Calculated properties

## ordered Mg0.5Hg0.5In2S4 in F-43m, #216, ε_biax = +3% in the (110) plane
GLLB-SC results
electron effective mass m*: 0.12 m₀

## vacancy-ordered double perovskite rubidium hexabromostannate in Fm-3m, #225, ε_biax = +1% in the (110) plane
DFT (PBE) results
density: 3.789 g cm⁻³
mean nearest-neighbour (NN) spacing: 2.922 Å
smallest first-neighbour distance of bromine: 2.651 Å
distance from bromine to the furthest atom in its first coordination sphere: 2.656 Å
ε⊥ (normal to the (110) plane): -0.678 %

## LiSb2 in Cmcm, #63, ε_biax = +0.75% in the (100) plane
r2SCAN+D3(BJ) results
calculated bandgap energy: 0.00 eV

## B-tantalum pentoxide, P = 6 GPa
r2SCAN meta-GGA results
electron effective mass m*: 1.53 m₀

## TaWSe4, two-dimensional (2D) nanosheet, uniaxial Δa/a0 = +4.8% at fixed transverse dimensions, with a the shortest lattice vector
DFT (PBE) results
calculated bandgap energy: 0.00 eV

## ScGa2N3 in P3m1, #156
DFT (PBEsol) results
enthalpy of formation: -0.95 eV/atom

## Au2In in Amm2, #38, ε_biax = -1.5% in the (001) plane
DFT (PBE) results
distance from gold to the furthest atom in its first coordination sphere: 3.426 Å
ε⊥ (normal to the (001) plane): 2.646 %

## Mg2Cd2CaZnS6 in Cm, #8
r2SCAN+D3(BJ)-ATM results
mean atomic volume: 24.0 Å3/atom

## NaFeNb2O6 in P4/mmm, at 5 GPa
DFT (PBEsol) results
remark: doubtful: the cells may be in different spin or electronic states, so their differences needn't come from the stated change
density of electronic states g(E) within roughly 0.2 eV on either side of the Fermi level: 0.609 states/eV per atom
electron spin polarization in an energy window around EF: -74.88 %
largest on-site spin moment: 3.401 Bohr magnetons

## NbMo2CN2 in P-6m2, #187, ε_biax = +1% in the (11-20) plane
DFT (PBE) results
density of electronic states g(E) within roughly 0.2 eV on either side of the Fermi level: 0.303 states/eV per atom

## cubic Y2O3 in Ia-3
DFT (PBE) results
calculated smallest valence-to-conduction band gap at the same k-point: 4.270 eV
measured: band gap 5.6 eV (cubic)

## Cd3SSe2 in I-4m2, #119
DFT (PBEsol) results
lowest Γ-point phonon frequency excluding acoustic modes (imaginary reported as negative): 39.69 cm⁻¹

## Hf3Si3N8 in P-6, #174
DFT (PBE) results
remark: doubtful
directionally averaged hole effective mass (harmonic mean): 3.336 m₀

## SrPbNb2O6 in I-42m, #121
MACE-MPA-0 (machine-learned potential) results
mean atomic volume: 13.7 Å3/atom

## PbSi5C3Ge3 in P3m1, #156, P = 16 GPa
DFT-LDA results
remark: doubtful
density of electronic states g(E) within roughly 0.4 eV on either side of the Fermi level: 0.258 states/eV per atom

## InGaSbBi in R3m, #160
r2SCAN meta-GGA results
remark: doubtful
enthalpy of formation: -0.08 eV/atom

## rock-salt SnSe in Fm-3m, -1% biaxial strain in the (001) plane
DFT (PBEsol) results
density: 6.376 g cm⁻³
mean nearest-neighbour (NN) spacing: 2.941 Å
smallest first-neighbour distance of tin: 2.941 Å
distance from tin to the furthest atom in its first coordination sphere: 2.975 Å
ε⊥ (normal to the (001) plane): 0.153 %
measured: unstrained SnSe (Pnma): density 6.179 g/cm³ (273 K)

## ordered In0.5Ga0.5P0.5As0.5 in Pm, #6
DFT (PBE) results
enthalpy of formation: -0.28 eV/atom

## RuNiCl6, two-dimensional (2D) nanosheet, in-plane strain: -1%, biaxial
DFT (PBEsol) results
mean nearest-neighbour (NN) spacing: 2.269 Å
height difference Δz between the highest and lowest atoms: 2.550 Å
smallest first-neighbour distance of chlorine: 2.263 Å
distance from chlorine to the furthest atom in its first coordination sphere: 2.311 Å

## rock salt potassium fluoride
GW (G0W0@PBE) results
calculated bandgap energy: 9.79 eV
measured: band gap 10.7 eV (rocksalt)

## GeSb2S4, two-dimensional (2D) nanosheet
HSE06@PBE results
remark: doubtful
ionisation energy: 6.34 eV

## AgScSe2 in I4_1/amd, #141
DFT (PBE) results
mean atomic volume: 22.7 Å3/atom

## ordered Ni2Ge0.75Si0.25 in P-6m2, #187
r2SCAN meta-GGA results
enthalpy of formation: -0.31 eV/atom

## ordered Sc0.5Al0.5N in P3m1, #156
AM05 results
mean atomic volume: 12.3 Å3/atom

## Ga2B2N3As in Pmm2, at 2 GPa
rev-vdW-DF2 results
lattice parameter a: 3.075 Å
unit-cell parameter b: 6.415 Å
c-axis length: 5.395 Å
density: 4.338 g cm⁻³
mean nearest-neighbour (NN) spacing: 1.714 Å
smallest first-neighbour distance of nitrogen: 1.479 Å

## WMo5 in P4/mmm
EAM (force field) results
mean atomic volume: 15.7 Å3/atom

## reidite (zirconium silicate), ε_biax = +1% in the (100) plane
PBE0@PBE results
calculated bandgap energy: 7.08 eV
measured: unstrained ZrSiO4 (amorphous): band gap 6.0 eV

## GaAlP2 in R3m
DFT (PBE) results
enthalpy of formation: -0.53 eV/atom

## HfTaN in Pm, #6, ordered, space group Pm, 42% unlike pairs
r2SCAN meta-GGA results
density of electronic states g(E) within roughly 0.4 eV on either side of the Fermi level: 0.320 states/eV per atom
energy difference ΔE with respect to the Pm arrangement having 50% dissimilar-atom pairs: 4.027 meV atom⁻¹

## pyrite-type tin dioxide in Pa-3, #205, ε_biax = -1% in the (111) plane
PBE0@PBE results
calculated bandgap energy: 2.79 eV
measured: unstrained SnO2 (P42/mnm): band gap 3.5 eV (approximate)

## Al4PSb2As in Pm
DFT (PBE) results
enthalpy of formation: -0.33 eV/atom

## Co3Cu2 in P3m1, #156, ε_biax = -1% in the (0001) plane
PET-OMat-S (machine-learned potential) results
mean atomic volume: 11.1 Å3/atom